| crystal | space group | case | theory | remark | result |
|---|---|---|---|---|---|
| Ba<sub>3</sub>Ga<sub>2</sub>Ge<sub>2</sub> | #71 | (010) face, 10.0 Å thick | WC | doubtful: it includes the strain energy of another functional's geometry | surface energy σ 0.94 J m⁻² |
| TaSn<sub>3</sub>SSe<sub>7</sub> | #156 | niobium on the tantalum site (Nb<sub>Ta</sub>), 1/4 substitution | MACE-MPA-0 (machine-learned potential) | doubtful: it includes the strain energy of another functional's geometry | substitution energy -0.18 eV |
| Pt<sub>4</sub>Pd<sub>4</sub>Zn | #139 | - | r2SCAN | - | formation energy from the elements -0.18 eV/atom |
| Ag<sub>4</sub>Hg<sub>2</sub>Sn<sub>2</sub>Se<sub>3</sub>STe<sub>4</sub> | #8 | - | PET-OMAD-S (machine-learned potential) | - | bulk modulus 45 GPa |
| La3AuS6 | P-1 | (110) surface, 3.6 Å film | PBEsol | - | E<sub>vac</sub> − E<sub>VBM</sub> 5.27 eV |
| Ta<sub>2</sub>Mo<sub>2</sub>Se<sub>5</sub>Te<sub>3</sub> | #156 | phosphorus on the tellurium site (P<sub>Te</sub>) (site 1 of 3), 1/9 substitution | r2SCAN+rVV10 | - | density of states N(E) averaged over approximately E<sub>F</sub> ± 0.4 eV 0.321 states/eV per atom; spin polarization ratio near the Fermi energy 6.09 %; net μ<sub>spin</sub> per cell 3.971 Bohr magnetons; largest local spin magnetic moment μ<sub>spin</sub> 0.425 Bohr magnetons |
| RaAs<sub>2</sub>O<sub>6</sub> | #162 | (10-11) face, 3.5 Å thick | BEEF-vdW | - | computed minimum direct band gap 3.607 eV |
| MnGa<sub>2</sub>SbO<sub>8</sub> | #65 | neutral missing oxygen atom (V<sub>O</sub>) (next to 2 Ga and 1 Sb), relative to the pure elements, supercell of 24 atoms | r2SCAN | doubtful | defect formation energy 0.57 eV |
| HfZrN | P3m1 | (11-20) surface, 14.5 Å film | HSE06 | - | computed electronic band gap 0.00 eV |
| FeGa | #166 | indium on the gallium site (In<sub>Ga</sub>) (site 1 of 3), 1/13 substitution | PBEsol+DMFT | - | maximum long-time d-shell magnetic moment in the paramagnetic phase 1.941 Bohr magnetons; max. instantaneous d moment 2.389 Bohr magnetons |
| La4RhPd | P4/mcc | (101) surface, 7.1 Å film | r2SCAN+SOC | doubtful: it includes the strain energy of another functional's geometry | surface energy σ 0.79 J m⁻² |
| Y2PtNi3Si4 | P-4m2 | Sb substituting for Si (site 1 of 3), 1 in 16 | PBEsol | - | density of states N(E) averaged over approximately E<sub>F</sub> ± 0.4 eV 0.468 states/eV per atom |
| Cs<sub>2</sub>Te<sub>3</sub> | #71 | neutral native cesium interstitial (Cs<sub>i</sub>), 35-atom host supercell, Cs-rich regime | LDA | doubtful: it includes the strain energy of another functional's geometry | defect formation energy -0.31 eV |
| CuPtSb | #64 | (110) face, 9.8 Å thick | HSE12s | - | computed electronic band gap 0.00 eV |
| BaSc2Pt2 | I4/mmm | Zr substituting for Sc, 1 in 10 | vdW-DF2 | doubtful: it includes the strain energy of another functional's geometry | substitution energy 0.75 eV |
| ZrCl<sub>2</sub>I<sub>2</sub> | #13 | selenium on the chlorine site (Se<sub>Cl</sub>), 1/12 substitution | r2SCAN+rVV10 | doubtful: it includes the strain energy of another functional's geometry | substitution energy 2.47 eV |